Cd2Ca2SbAsI2 [Fmm2, No. 42], +1.2% shear strain between [001] and [100]
functional: SevenNet-0 (machine-learned potential)
energy relative to the unstrained cell: -1.517 meV/atom
shear stress: -0.104 GPa

rhombohedral WS2, +2% biaxial strain in the (10-10) plane, other dimensions held
functional: rev-vdW-DF2
energy relative to the unstrained cell: 6.317 meV/atom
mean in-plane stress, positive in tension: 2.812 GPa

BiZnBa2Sb [Ima2, No. 46], +2.4% biaxial strain in the (100) plane, other dimensions held
functional: PET-OMat-S (machine-learned potential)
energy relative to the unstrained cell: 8.982 meV/atom
mean in-plane stress, positive in tension: 1.464 GPa

CuAl2 [I4/mmm, No. 139], -2% uniaxial strain along [100]
functional: PBE
remark: doubtful
energy relative to the unstrained cell: 2.520 meV/atom

Li6NBr3 [I4/m], -4.5% uniaxial strain along [100], other dimensions held
functional: CHGNet 0.3.0 (machine-learned potential)
energy relative to the unstrained cell: 3.021 meV/atom
uniaxial stress, positive in tension: -1.226 GPa

ordered Mg0.5Zn0.5Te [P3m1, No. 156], +1% biaxial strain in the (0001) plane
functional: PBE
energy relative to the unstrained cell: 1.352 meV/atom
mean in-plane stress, positive in tension: 0.700 GPa

HfNb4C5 [R-3m], +2.4% biaxial strain in the (0001) plane, other dimensions held
functional: PBE
energy relative to the unstrained cell: 26.53 meV/atom
mean in-plane stress, positive in tension: 14.89 GPa

GeSi2O6 [C222], +2% uniaxial strain along [100], other dimensions held
functional: PBE
energy relative to the unstrained cell: 3.245 meV/atom
uniaxial stress, positive in tension: 3.676 GPa

wurtzite ZnSe [P6_3mc, No. 186], +2% biaxial strain in the (0001) plane, other dimensions held
functional: r²SCAN
remark: doubtful: it includes the strain energy of another functional's geometry
energy relative to the unstrained cell: 1.294 meV/atom

ordered In0.5Ga0.5P0.5As0.5 [P3m1, No. 156], +2% biaxial strain in the (0001) plane
functional: GFN1-xTB (tight binding)
energy relative to the unstrained cell: 7.208 meV/atom
mean in-plane stress, positive in tension: 2.286 GPa

MgGaAlO4 [Imma], -1.5% biaxial strain in the (001) plane
functional: PET-OMAD-S (machine-learned potential)
energy relative to the unstrained cell: 3.059 meV/atom
mean in-plane stress, positive in tension: -3.412 GPa

CaCuP [P63/mmc], +1.5% biaxial strain in the (0001) plane
functional: r²SCAN
energy relative to the unstrained cell: 4.966 meV/atom
mean in-plane stress, positive in tension: 3.061 GPa

Zn3O4 [Fd-3m, No. 227], -1.2% biaxial strain in the (111) plane
functional: MACE-MPA-0 (machine-learned potential)
energy relative to the unstrained cell: 2.056 meV/atom
mean in-plane stress, positive in tension: -2.504 GPa

ordered Sr0.5Ca0.5FeO3 [P4/mmm, No. 123], -3% biaxial strain in the (100) plane
functional: SevenNet-l3i5 (machine-learned potential)
energy relative to the unstrained cell: 14.69 meV/atom
mean in-plane stress, positive in tension: -7.119 GPa

AlGa5N6 [P31m, No. 157], +1% uniaxial strain along [11-20]
functional: PET-OMat-S (machine-learned potential)
energy relative to the unstrained cell: 1.139 meV/atom
uniaxial stress, positive in tension: 3.077 GPa

TiO2(B) [C2/m], +1.2% uniaxial strain along [001]
functional: PBE
energy relative to the unstrained cell: 0.890 meV/atom
uniaxial stress, positive in tension: 2.086 GPa

ordered Mg0.5Zn0.5SnO3 [R3, No. 146], +2% biaxial strain in the (0001) plane
functional: PBE
energy relative to the unstrained cell: 9.238 meV/atom
mean in-plane stress, positive in tension: 6.409 GPa

Zn2HgSeTe2 [P3m1, No. 156], +1.5% biaxial strain in the (10-10) plane
functional: PBEsol
energy relative to the unstrained cell: 3.080 meV/atom
mean in-plane stress, positive in tension: 1.154 GPa

CdCl2 [R-3m, No. 166], +2% biaxial strain in the (0001) plane
functional: PBE+D3(BJ)
energy relative to the unstrained cell: 3.375 meV/atom
mean in-plane stress, positive in tension: 1.222 GPa

LaLiSb2O7 [I-4m2, No. 119], -1.5% biaxial strain in the (001) plane
functional: LDA
energy relative to the unstrained cell: 3.432 meV/atom
mean in-plane stress, positive in tension: -2.585 GPa

Mg2CaLi [P4/mmm, No. 123], +3.6% biaxial strain in the (001) plane
functional: PBEsol
remark: doubtful
energy relative to the unstrained cell: 8.356 meV/atom

Zn3P2O8 [C2/c, No. 15], -2.4% uniaxial strain along [001]
functional: MACE-MPA-0 (machine-learned potential)
energy relative to the unstrained cell: 0.754 meV/atom
uniaxial stress, positive in tension: -0.701 GPa

NiAs-type MnSe [P63/mmc], -0.5% uniaxial strain along [1-100]
functional: PET-OMat-S (machine-learned potential)
energy relative to the unstrained cell: 0.087 meV/atom
uniaxial stress, positive in tension: -0.315 GPa

TiSi2O6 [C222, No. 21], -2% biaxial strain in the (001) plane
functional: CHGNet 0.3.0 (machine-learned potential)
energy relative to the unstrained cell: 3.592 meV/atom
mean in-plane stress, positive in tension: -1.758 GPa

CoNiCu [C2], -1.5% biaxial strain in the (010) plane
functional: PBEsol
remark: doubtful
energy relative to the unstrained cell: 6.025 meV/atom

ordered W0.5Mo0.5S1.75Se0.25 [Cm, No. 8], +1% uniaxial strain along [001]
functional: MACE-MPA-0+D3(BJ) (machine-learned potential)
energy relative to the unstrained cell: 1.311 meV/atom
uniaxial stress, positive in tension: 2.301 GPa

Ge3SiO8 [P2/m], -1% biaxial strain in the (100) plane
functional: PET-MAD-S 1.6+D3(BJ) (machine-learned potential)
energy relative to the unstrained cell: 2.492 meV/atom
mean in-plane stress, positive in tension: -4.519 GPa

ordered Ge0.25Si0.75C [Cm, No. 8], +1.5% shear strain between [001] and [010]
functional: GFN1-xTB (tight binding)
energy relative to the unstrained cell: 1.057 meV/atom
shear stress: 1.954 GPa

ordered In0.5Ga0.25Al0.25N [I-4, No. 82], +3% biaxial strain in the (001) plane
functional: SevenNet-0+D3(BJ) (machine-learned potential)
energy relative to the unstrained cell: 12.29 meV/atom
mean in-plane stress, positive in tension: 4.875 GPa

Al3Sc2Y2N7 [R-3m, No. 166], +2.4% biaxial strain in the (0001) plane
functional: PET-OMat-S (machine-learned potential)
energy relative to the unstrained cell: 16.90 meV/atom
mean in-plane stress, positive in tension: 9.870 GPa

Co6TaTi [P4/mmm, No. 123], +3% uniaxial strain along [100], other dimensions held
functional: SevenNet-0 (machine-learned potential)
energy relative to the unstrained cell: 7.381 meV/atom
uniaxial stress, positive in tension: 6.396 GPa

ordered Cd0.8Hg0.2Te [I-4, No. 82], +2% biaxial strain in the (001) plane, other dimensions held
functional: PET-OMAD-S+D3(BJ) (machine-learned potential)
energy relative to the unstrained cell: 7.419 meV/atom
mean in-plane stress, positive in tension: 1.723 GPa